| Crystal | Space group | Functional | Result |
|---|---|---|---|
| BaCu3Se3 | #223 | DFT-r2SCAN | unscreened free-carrier plasma energy ħω_p 2.79 eV; lowest bulk plasmon energy 13.90 eV; solar absorptance αs (opaque) 68 %; T_vis of a 10 nm film 82 %; interband ε2 averaged over 800–2500 nm 9.1 |
| Ni2In-type YbH2 | - | DFT-r2SCAN | calculated energy band gap 0.00 eV |
| BaScSn | P4/nmm | DFT-r2SCAN | magnitude of the spin contribution to the scandium magnetic moment in the presence of SOC 0.47 μB |
| MnSbTe | #156 | r2SCAN+rVV10 | largest sphere-integrated spin magnetisation 3.59 μB |
| LaMg2Pd2 | I4/mmm | DFT-r2SCAN | shear modulus 19.0 GPa; Young's modulus E 52.4 GPa; Poisson's ratio 0.38; density 6.19 g/cm³; B 73.7 GPa; Ranganathan–Ostoja-Starzewski anisotropy index 0.26 |
| NiPdPtAl | #47 | DFT-r2SCAN | absorption cross section per unit volume of a small sphere in water from 400 to 700 nm 14 μm²/μm³; absorption cross section per unit volume of a small sphere in water from 700 to 1350 nm 3.8 μm²/μm³ |
| GaZr3N2 | #194 | DFT-HSE06 | calculated energy band gap 0.00 eV |
| Cr2MnSi6 | #21 | DFT-r2SCAN | shortest Cr–Si bond length 2.45 Å; shortest Mn–Si bond length 2.46 Å; NN Si–Si separation 2.46 Å |